Task: estimate the r2SCAN-D4//PBE0-D3(BJ) result for gaseous Co(OAc)3.
Answer: energy of the quintet relative to the singlet 73.8 kJ/mol and E(triplet) − E(singlet) 58.8 kJ mol⁻¹